First-principles data

formula, space group, functional, formation energy [eV per atom]
Y3Sb2As, P-3m1, r2SCAN+rVV10, -1.53